* Pb6SSe2Te3 in No. 12, +2.4% biaxial strain in the (001) plane: PET-OMAD-S (machine-learned potential) E_strain 4.829 meV atom⁻¹, mean in-plane stress σ∥ (positive = tensile) 1.041 GPa
* Ta3W2Pt5 in No. 123: MACE-MPA-0 (machine-learned potential) V/N 16.0 Å³ per atom
* Cu2PF in No. 115: revPBE (remark: without LO-TO splitting) highest optical phonon frequency at Γ 378 cm⁻¹
* LuGa2AlO6 in No. 146: GGA-PBEsol calculated lowest direct band-gap energy E_dir 3.722 eV
* B2 NiTi in No. 221: GGA-PBE formation energy from the elements -0.35 eV atom⁻¹; vs lab value: formation enthalpy -67 kJ/mol, or -0.347 eV/atom (B2)
* Ag3Cu3Sn2 in Pm, +1.6% uniaxial strain along [001], other dimensions held: GGA-PBEsol calculated bandgap 0.00 eV
* cubic perovskite barium titanium oxide, +0.5% uniaxial strain along [110]: rigid-ion Morse (force field) lowest ω_opt(Γ) (< 0 if imaginary) 189.6 cm⁻¹
* GaAlN2 in No. 156, +1.5% uniaxial strain along [1-100], other dimensions held: GGA-PBEsol mean nearest-neighbour distance 1.917 Å, shortest center-to-vertex distance in the Al coordination polyhedron 1.905 Å, first-shell Al bond distance (max.) 1.921 Å
* Au7GeSi in No. 156: MACE-MPA-0 (machine-learned potential) formation energy from the elements 0.09 eV atom⁻¹
* wurtzite zinc(II) oxide: GGA-PBE calculated lowest direct band-gap energy E_dir 0.693 eV; vs lab value: band gap 3.2 eV (300 K)
* Al2SeS in No. 164, on the lattice of Ga2SeS: GW (G0W0@PBE) calculated lowest direct band-gap energy E_dir 3.294 eV
* GeBi3SbTe7 in No. 156, at 2 GPa: GLLB-SC mh* (harmonic average over directions) 0.051 m₀